Simulation summary

r²SCAN+rVV10 run on polar Pca2₁ HfO2 with cation-site fractions of 3.12% Ca and 6.25% Nb, fully relaxed, one Hf29Nb2CaO64 SQS, lowest unconstrained polarization switching pathway found for 32 f.u. (remark: not checked against measurements) finished: energy barrier to polarisation reversal, ΔEb = 56.7 meV per formula unit
r2SCAN run on Hf0.5Zr0.5O2 (polar orthorhombic Pca2₁) doped with Ca on 6.25% of the cation sublattice and charge-balanced by vacancies on 3.12% of O sites, biaxially strained (0%) (111) film, single Hf15Zr15Ca2O62 SQS, coherent polarization reversal by exchange of the polar and nonpolar spacer layers (remark: not checked against measurements) finished: energy barrier to polarisation reversal, ΔEb = 54.8 meV per formula unit, energy of the switched state referenced to the as-built state, dopants staying on the same sites = 42.5 meV per formula unit, spontaneous polarization Ps (half the switched charge along c) = 43.0 μC/cm²
r²SCAN+rVV10 run on Hf0.5Zr0.5O2 (polar orthorhombic Pca2₁) doped with Cr on 18.8% of the cation sublattice and charge-balanced by vacancies on 4.69% of O sites, fully relaxed, one Hf13Zr13Cr6O61 SQS, lowest unconstrained polarization switching pathway found for 32 f.u. (remark: not checked against measurements; may not be the barrier out of the starting state; the saddle is unconfirmed) finished: energy barrier to polarisation reversal, ΔEb = 83.7 meV per formula unit
LDA run on polar orthorhombic (Pca21) Hf0.5Zr0.5O2 with La on 3.12% of the cation sites and F on 1.56% of the anion sites, stress-free, one quasi-random Zr16Hf15LaO63F cell, uniform polarization reversal with oxygen crossing the cation planes, through Pbcm (remark: not checked against measurements) finished: energy barrier to polarisation reversal, ΔEb = 143.1 meV per formula unit, energy of the switched state referenced to the as-built state, dopants staying on the same sites = 0.5 meV per formula unit, spontaneous polarization Ps (half the switched charge along c) = 66.1 μC/cm²
r2SCAN run on HfO2 (polar orthorhombic Pca2₁) doped with Sc on 12.5% of the cation sublattice and charge-balanced by vacancies on 3.12% of O sites, (111) film, equibiaxial strain -2%, one SQS realization (Hf28Sc4O62), lowest unconstrained path found for polarization switching in 32 f.u. (remark: not checked against measurements) finished: energy barrier to polarisation reversal, ΔEb = 33.6 meV per formula unit
r2SCAN run on wurtzite AlN alloyed with Fe at 4.17% of the cation sites, fully relaxed, one Al46Fe2N48 SQS, lowest unconstrained polarization switching pathway found for 48 f.u. (remark: not checked against measurements) finished: energy barrier to polarisation reversal, ΔEb = 89.2 meV per formula unit
HSE06 on r²SCAN+rVV10 geometries run on wurtzite AlN alloyed with Y at 8.33% of the cation sites, (0001) film, -2% biaxial strain, Al44Y4N48 SQS cell, homogeneous polarization switching via the h-BN-like structure (remark: not checked against measurements) finished: energy barrier to polarisation reversal, ΔEb = 558.3 meV per formula unit
LDA run on HfO2 (polar orthorhombic Pca2₁) doped with Sr on 3.12% of the cation sublattice and charge-balanced by vacancies on 1.56% of O sites, ε = +2% (biaxial), (001) film, Hf31SrO63 SQS supercell, uniform P reversal along the tetragonal-mediated path (remark: not checked against measurements; the tetragonal structure is no minimum here, so the path may pass by others) finished: energy barrier to polarisation reversal, ΔEb = 63.5 meV per formula unit, energy of the switched state referenced to the as-built state, dopants staying on the same sites = 21.3 meV per formula unit, spontaneous polarization Ps (half the switched charge along c) = 46.2 μC/cm²
PBEsol run on w-Al0.75Sc0.25N with 2.08% P on the anion sublattice, zero pressure, single Al36Sc12PN47 SQS realization, uniform (no nucleation or domain walls) switching through the layered hexagonal structure (remark: not checked against measurements) finished: energy barrier to polarisation reversal, ΔEb = 116.5 meV per formula unit, energy of the switched state referenced to the as-built state, dopants staying on the same sites = 12.8 meV per formula unit, spontaneous polarization Ps (half the switched charge along c) = 112.0 μC/cm²
LDA run on polar orthorhombic (Pca21) Hf0.5Zr0.5O2, (101) film, equibiaxial strain +3%, one SQS realization (Hf16Zr16O64), lowest unconstrained path found for polarization switching in 32 f.u. (remark: not checked against measurements; the path passes a structure below both polar states; its saddle is one of uniform reversal) finished: energy barrier to polarisation reversal, ΔEb = 10.6 meV per formula unit
HSE06 on r²SCAN+rVV10 geometries run on ZrO2 (polar orthorhombic Pca2₁) doped with In on 6.25% of the cation sublattice and charge-balanced by vacancies on 1.56% of O sites, (001) film, 0% biaxial strain, Zr30In2O63 SQS cell, homogeneous polarization switching via Pbcm with O crossing the cation planes (remark: not checked against measurements) finished: energy barrier to polarisation reversal, ΔEb = 176.0 meV per formula unit
LDA run on Hf0.75Zr0.25O2 (polar orthorhombic Pca2₁) doped with Al on 6.25% of the cation sublattice and charge-balanced by vacancies on 1.56% of O sites, fully relaxed, one Hf23Zr7Al2O63 SQS, lowest unconstrained polarization switching pathway found for 32 f.u. (remark: not checked against measurements) finished: energy barrier to polarisation reversal, ΔEb = 31.8 meV per formula unit
HSE06 on r²SCAN+rVV10 geometries run on polar orthorhombic (Pca21) ZrO2 with Ge on 3.12% of the cation sites and Ce on 3.12% of the cation sites, stress-free, one quasi-random Zr30GeCeO64 cell, uniform polarization reversal with the polar and spacer layers swapping roles (remark: not checked against measurements) finished: energy barrier to polarisation reversal, ΔEb = 22.9 meV per formula unit
HSE06 on r²SCAN+rVV10 geometries run on Hf0.75Zr0.25O2 (polar orthorhombic Pca2₁) doped with Ca on 3.12% of the cation sublattice and charge-balanced by vacancies on 1.56% of O sites, stress-free, single Hf23Zr8CaO63 special quasirandom structure, collective polarization reversal through the Pbcm intermediate with oxygen crossing the cation planes (remark: not checked against measurements) finished: energy barrier to polarisation reversal, ΔEb = 186.1 meV per formula unit
HSE06 on r²SCAN+rVV10 geometries run on polar Pca2₁ ZrO2 with cation-site fractions of 6.25% La and 3.12% W, σ = 0, Zr29La2WO64 SQS (one configuration), homogeneous P reversal through P4_2/nmc (remark: not checked against measurements) finished: energy barrier to polarisation reversal, ΔEb = 18.6 meV per formula unit
r²SCAN+rVV10 run on wurtzite GaN with Sr on 16.7% of the cation sites and Sn on 16.7% of the cation sites, stress-free, one quasi-random Ga32Sr8Sn8N48 cell, uniform polarization reversal through the layered hexagonal structure (remark: not checked against measurements) finished: energy barrier to polarisation reversal, ΔEb = 362.9 meV per formula unit, energy of the switched state referenced to the as-built state, dopants staying on the same sites = -9.5 meV per formula unit, spontaneous polarization Ps (half the switched charge along c) = 117.3 μC/cm²
r²SCAN+rVV10 run on polar orthorhombic (Pca21) ZrO2 with La on 6.25% of the cation sites and compensating vacancies on 1.56% of the O sites, (001) film at 0% biaxial strain, one quasi-random Zr30La2O63 cell, uniform polarization reversal with oxygen crossing the cation planes, through Pbcm (remark: not checked against measurements) finished: energy barrier to polarisation reversal, ΔEb = 126.3 meV per formula unit, energy of the switched state referenced to the as-built state, dopants staying on the same sites = 5.1 meV per formula unit, spontaneous polarization Ps (half the switched charge along c) = 65.5 μC/cm²
r²SCAN+rVV10 run on polar orthorhombic (Pca21) HfO2 with Ce on 12.5% of the cation sites, (001) film, equibiaxial strain +2%, one SQS realization (Hf28Ce4O64), lowest unconstrained path found for polarization switching in 32 f.u. (remark: not checked against measurements; the path passes a structure below both polar states) finished: energy barrier to polarisation reversal, ΔEb = 17.2 meV per formula unit
LDA run on tin-doped wurtzite ZnO (4.17% of the cation sites) with 4.17% compensating cation vacancies, zero pressure, single Zn44Sn2O48 SQS realization, uniform (no nucleation or domain walls) switching through the layered hexagonal structure (remark: not checked against measurements) finished: energy barrier to polarisation reversal, ΔEb = 72.4 meV per formula unit, energy of the switched state referenced to the as-built state, dopants staying on the same sites = 3.7 meV per formula unit, spontaneous polarization Ps (half the switched charge along c) = 77.0 μC/cm²
r2SCAN run on HfO2 (polar orthorhombic Pca2₁) doped with Tb on 12.5% of the cation sublattice and charge-balanced by vacancies on 3.12% of O sites, σ = 0, Hf28Tb4O62 SQS (one configuration), homogeneous P reversal through P4_2/nmc (remark: not checked against measurements) finished: energy barrier to polarisation reversal, ΔEb = 44.1 meV per formula unit, energy of the switched state referenced to the as-built state, dopants staying on the same sites = 38.6 meV per formula unit, spontaneous polarization Ps (half the switched charge along c) = 36.3 μC/cm²
HSE06 on r²SCAN+rVV10 geometries run on polar orthorhombic (Pca21) HfO2 with Gd on 6.25% of the cation sites and compensating vacancies on 1.56% of the O sites, (001) film at +3% biaxial strain, one quasi-random Hf30Gd2O63 cell, lowest unconstrained path found for polarization reversal in 32 formula units (remark: not checked against measurements; the path passes a structure below both polar states; its saddle is one of uniform reversal) finished: energy barrier to polarisation reversal, ΔEb = 19.0 meV per formula unit
r2SCAN run on polar orthorhombic (Pca21) HfO2 with S on 1.56% of the anion sites, stress-free, Hf32O63S cell, uniform polarization reversal through the tetragonal structure (remark: not checked against measurements; the tetragonal structure is no minimum here, so the path may pass by others) finished: energy barrier to polarisation reversal, ΔEb = 97.6 meV per formula unit, energy of the switched state referenced to the as-built state, dopants staying on the same sites = 0.1 meV per formula unit, spontaneous polarization Ps (half the switched charge along c) = 53.8 μC/cm²
r2SCAN run on Hf0.5Zr0.5O2 (polar orthorhombic Pca2₁) doped with Tm on 6.25% of the cation sublattice and charge-balanced by vacancies on 1.56% of O sites, stress-free, single Hf15Zr15Tm2O63 special quasirandom structure, collective polarization reversal through the Pbcm intermediate with oxygen crossing the cation planes (remark: not checked against measurements) finished: energy barrier to polarisation reversal, ΔEb = 160.3 meV per formula unit, energy of the switched state referenced to the as-built state, dopants staying on the same sites = 3.4 meV per formula unit, spontaneous polarization Ps (half the switched charge along c) = 67.6 μC/cm²
LDA run on polar orthorhombic (Pca21) Hf0.5Zr0.5O2 with Er on 6.25% of the cation sites and compensating vacancies on 1.56% of the O sites, (111) film at +2% biaxial strain, one quasi-random Hf15Zr15Er2O63 cell, uniform polarization reversal through the tetragonal structure (remark: not checked against measurements) finished: energy barrier to polarisation reversal, ΔEb = 28.5 meV per formula unit, energy of the switched state referenced to the as-built state, dopants staying on the same sites = 8.2 meV per formula unit, spontaneous polarization Ps (half the switched charge along c) = 46.5 μC/cm²
r2SCAN run on V- and N-doped o-ZrO2 (Pca2₁), V on 12.5% of cation sites and N on 6.25% of anion sites, σ = 0, Zr28V4O60N4 SQS (one configuration), homogeneous P reversal through P4_2/nmc (remark: not checked against measurements; the polar phase is strongly distorted; a more distorted form of the stress-free polar phase is lower) finished: energy barrier to polarisation reversal, ΔEb = 56.2 meV per formula unit, energy of the switched state referenced to the as-built state, dopants staying on the same sites = 35.1 meV per formula unit, spontaneous polarization Ps (half the switched charge along c) = 34.2 μC/cm²
HSE06 on r²SCAN+rVV10 geometries run on polar Pca2₁ ZrO2 with cation-site fractions of 3.12% Sr and 6.25% Nb, fully relaxed, one Zr29Nb2SrO64 SQS, lowest unconstrained polarization switching pathway found for 32 f.u. (remark: not checked against measurements) finished: energy barrier to polarisation reversal, ΔEb = 25.9 meV per formula unit
r²SCAN+rVV10 run on beryllium- and tin-codoped wurtzite AlN, with 4.17% and 4.17% of cation sites occupied, respectively, fully relaxed, one Al44Be2Sn2N48 SQS, lowest unconstrained polarization switching pathway found for 48 f.u. (remark: not checked against measurements) finished: energy barrier to polarisation reversal, ΔEb = 90.4 meV per formula unit
HSE06 on r²SCAN+rVV10 geometries run on polar orthorhombic (Pca21) Hf0.75Zr0.25O2 with Ge on 6.25% of the cation sites, fully relaxed at zero stress, one Hf23Zr7Ge2O64 special quasirandom structure, uniform switching path that exchanges the polar and spacer layers (remark: not checked against measurements; may be too low, as this method's own top may lie elsewhere; another path to the same state is lower) finished: energy barrier to polarisation reversal, ΔEb = 9.3 meV per formula unit
r²SCAN+rVV10 run on ZrO2 (polar orthorhombic Pca2₁) doped with Be on 3.12% of the cation sublattice and charge-balanced by vacancies on 1.56% of O sites, (001) film, 0% biaxial strain, Zr31BeO63 SQS cell, homogeneous polarization switching via Pbcm with O crossing the cation planes (remark: not checked against measurements) finished: energy barrier to polarisation reversal, ΔEb = 139.0 meV per formula unit, energy of the switched state referenced to the as-built state, dopants staying on the same sites = 14.0 meV per formula unit, spontaneous polarization Ps (half the switched charge along c) = 70.5 μC/cm²
r²SCAN+rVV10 run on polar Pca2₁ HfO2 with cation-site fractions of 6.25% Mg and 12.5% Nb, σ = 0, Hf26Nb4Mg2O64 SQS (one configuration), homogeneous P reversal through P4_2/nmc (remark: not checked against measurements; the tetragonal structure is distorted) finished: energy barrier to polarisation reversal, ΔEb = 62.6 meV per formula unit, energy of the switched state referenced to the as-built state, dopants staying on the same sites = -8.4 meV per formula unit, spontaneous polarization Ps (half the switched charge along c) = 53.3 μC/cm²
HSE06 on r²SCAN+rVV10 geometries run on polar Pca2₁ HfO2 with cation-site fractions of 6.25% Sc and 6.25% V, fully relaxed, one Hf28Sc2V2O64 SQS, lowest unconstrained polarization switching pathway found for 32 f.u. (remark: not checked against measurements) finished: energy barrier to polarisation reversal, ΔEb = 19.0 meV per formula unit
HSE06 on r²SCAN+rVV10 geometries run on polar orthorhombic (Pca21) Hf0.75Zr0.25O2 with Gd on 12.5% of the cation sites and compensating vacancies on 3.12% of the O sites, stress-free, one quasi-random Hf21Zr7Gd4O62 cell, uniform polarization reversal through the tetragonal structure (remark: not checked against measurements) finished: energy barrier to polarisation reversal, ΔEb = 38.2 meV per formula unit